According to r2SCAN meta-GGA, Rb$_{2}$MnMoN$_{4}$ (space group C2, No. 5) has a volume of 17.7 Å³/atom. At the r²SCAN+rVV10 level, CsRbPbCl4 (space group I4mm) shows a volume of 37.4 Å³/atom.